Q: What does PET-OMat-S (machine-learned potential) give for Hf₂Mo₂C₃ (space group C2/m) (remark: without LO-TO splitting)?
A: The highest phonon wavenumber at q = 0 (without LO–TO splitting) is 690 cm⁻¹.

Q: What does r²SCAN+D3(BJ)-ATM give for HfMoO₄(110) (space group I4₁/amd) (slab thickness = 3.5 Å)?
A: The calculated band gap is 1.08 eV.

Task: estimate the r2SCAN meta-GGA result for Sn₅Pb₃S₂Se₂Te₄ (space group I4mm) (remark: doubtful: it includes the strain energy of another functional's geometry).
Answer: enthalpy of formation -0.39 eV per atom

Task: estimate the r²SCAN+rVV10 result for Te substituting for B in AlB2-type VB2 (space group P6/mmm) (2.08% Te).
Answer: density of states within about 0.4 eV of the Fermi energy 0.427 states/eV per atom